DFT results

formula	system	theory	remark	C_Q (e²qQ/h) of ¹⁷O [MHz]
amorphous InGaZnO4	O atom (bonded to 2 Ga and 1 Zn; 3.92 Å from the defect) at an O vacancy (charge +2; the missing O was bonded to 2 In and 1 Ga; nearest metals In at 2.3 Å, Ga at 2.9 Å, In at 3.0 Å, Ga at 3.7 Å and Ga at 3.8 Å)	HSE06 on r²SCAN geometries	such values missed their lab check; a learned potential made the glass	5.74